Computed values

Calculations on the gas-phase dissociative electron attachment e⁻ + ZrCl4 → ZrCl3 + Cl⁻ with B2GP-PLYP-D3(BJ)//ωB97X-D3(BJ) (remark: not checked against measurements) yield a thermochemical threshold energy at 0 K of 1.43 eV.
Calculations on the InI$_2$ + H⁺ + 2e⁻ channel in the electron ionization of gas-phase InHI$_2$ with ωB97M-V//ωB97X-D3(BJ) (remark: not checked against measurements) yield a thermochemical threshold energy at 0 K of 16.18 eV.
With r2SCAN-D4//ωB97X-D3(BJ), we obtain for the gas-phase dissociative electron attachment e⁻ + GeMe3(SiMe3) → GeMe3⁻ + SiMe3 (remark: not checked against measurements) a thermochemical threshold energy at 0 K of 1.89 eV.
Calculations on the gas-phase dissociative ionization e⁻ + IrI(CO)3 → Ir(CO)3⁺ + I + 2 e⁻ with CCSD(T)//ωB97X-D3(BJ) (remark: not checked against measurements) yield a thermochemical threshold energy at 0 K of 10.61 eV.
With ωB97M-V//ωB97X-D3(BJ), we obtain for the gas-phase dissociative ionization e⁻ + AlMe(NCO) → AlMe + NCO⁺ + 2 e⁻ (remark: not checked against measurements) a thermochemical threshold energy at 0 K of 15.28 eV.
Calculations on the WClBr$_2$ + Br⁺ + 2e⁻ channel in the electron ionization of gas-phase WClBr$_3$ with r2SCAN-D4//ωB97X-D3(BJ) (remark: not checked against measurements) yield a thermochemical threshold energy at 0 K of 15.28 eV.
Calculations on the gas-phase ion-pair formation e⁻ + Te(NMe2)2 → Te(NMe2)⁺ + NMe2⁻ + e⁻ with PBE0-D3(BJ)//ωB97X-D3(BJ) (remark: not checked against measurements) yield a thermochemical threshold energy at 0 K of 8.73 eV.
With CCSD(T)//ωB97X-D3(BJ), we obtain for the gas-phase dissociative ionization e⁻ + As(O)H2 → AsH2⁺ + O + 2 e⁻ (remark: not checked against measurements) a thermochemical threshold energy at 0 K of 12.63 eV.